r2SCAN+rVV10 with HSE06 band edges run on Ba2ZnN2(110) [I4/mmm]/Zn2SnO4(001) [Imma] [spinel (100)] junction finished: barrier height for holes going from Ba2ZnN2 to Zn2SnO4 = 2.62 eV, barrier height for electrons going from Zn2SnO4 to Ba2ZnN2 = 0.99 eV
r2SCAN+rVV10 with HSE06 band edges run on Fd-3m MgRh2O4(100) on I-4 Cu2ZnGeTe4(001) (remark: this method missed its lab check) finished: barrier height for holes going from MgRh2O4 to Cu2ZnGeTe4 = -1.28 eV, barrier height for electrons going from Cu2ZnGeTe4 to MgRh2O4 = 1.51 eV
r2SCAN+rVV10 with HSE06 band edges run on Ba3Nb2O8(0001) [R-3m]/InF3(01-12) [R-3c] junction finished: barrier height for holes going from Ba3Nb2O8 to InF3 = 3.03 eV, barrier height for electrons going from InF3 to Ba3Nb2O8 = 2.78 eV
r2SCAN+rVV10 run on ZnSnAs2(101) [I-42d]/AgGaSe2(101) [I-42d] junction (remark: this method missed its lab check) finished: barrier height for holes going from ZnSnAs2 to AgGaSe2 = 0.38 eV, barrier height for electrons going from AgGaSe2 to ZnSnAs2 = -0.16 eV
r2SCAN+rVV10 with HSE06 band edges run on I-42d CdSnP2(101) on I-42d AgGaSe2(101) (remark: this method missed its lab check) finished: barrier height for holes going from CdSnP2 to AgGaSe2 = 0.16 eV, barrier height for electrons going from AgGaSe2 to CdSnP2 = -0.03 eV
r2SCAN+rVV10 with HSE06 band edges run on Sb2TeSe2(0001) [R3m]/BaCu2S2(101) [Pnma] junction finished: barrier height for holes going from Sb2TeSe2 to BaCu2S2 = -0.38 eV, barrier height for electrons going from BaCu2S2 to Sb2TeSe2 = -2.08 eV
r2SCAN+rVV10 with HSE06 band edges run on Pnnm PtO2(110) on P-4m2 InGaSb2(001) [zincblende (100)] (remark: this method missed its lab check) finished: barrier height for holes going from PtO2 to InGaSb2 = -0.85 eV
r2SCAN+rVV10 with HSE06 band edges run on TlF(100) [Pbcm]/SiO2(100) [I-42d] junction finished: barrier height for holes going from TlF to SiO2 = 3.70 eV, barrier height for electrons going from SiO2 to TlF = -0.69 eV
r2SCAN+rVV10 with HSE06 band edges run on C2/c Ta2O5(100) on Pnnm FeSe2(010) finished: barrier height for holes going from Ta2O5 to FeSe2 = -3.06 eV, barrier height for electrons going from FeSe2 to Ta2O5 = 0.06 eV
r2SCAN+rVV10 with HSE06 band edges run on ScN(100) [Fm-3m]/SiC(110) [F-43m] junction (remark: this method missed its lab check) finished: barrier height for holes going from ScN to SiC = 0.53 eV, barrier height for electrons going from SiC to ScN = -0.77 eV
r2SCAN+rVV10 with HSE06 band edges run on I-42d AgGaTe2(110) on Fm-3m PbSe(110) (remark: this method missed its lab check) finished: barrier height for holes going from AgGaTe2 to PbSe = 0.00 eV, barrier height for electrons going from PbSe to AgGaTe2 = 0.91 eV
r2SCAN+rVV10 with HSE06 band edges run on AlAsO4(01-12) [P3121]/InNbO4(010) [P2/c] junction (remark: this method missed its lab check) finished: barrier height for holes going from AlAsO4 to InNbO4 = -0.08 eV